Calculated properties

DFT (PBE) gives the (0001) surface of α-quartz GeO2 [P3121] (7.7 Å film) an ionization potential of 8.21 eV. DFT (PBE) predicts that a (11-20) slab of SiGe [R-3m] (slab thickness 5.9 Å, H-passivated) has an ionization potential of 4.70 eV. r²SCAN+rVV10 gives a 2D slab of Sn4S7Se [Cm] (1 layer thick) (remark: doubtful) an ionization potential of 6.69 eV. HSE06@PBE gives a sheet of Mo3S4Se2 (remark: doubtful) an ionization potential of 6.11 eV. DFT (PBE) predicts that a (11-20) slab of Al3Ga2P2As3 [R3m] (4.0 Å thick film) has an ionization potential of 5.70 eV. DFT (PBE) predicts that a (100) slab of WHfO4 [P-1] (10.0 Å thick film) has an ionization potential of 3.51 eV. r2SCAN meta-GGA gives the (11-20) surface of VBGe2 [P3m1] (7.2 Å film) an ionization potential of 4.81 eV. DFT (PBE) gives a 2D slab of W2MoS3Te3 (remark: doubtful) an ionization potential of 5.74 eV.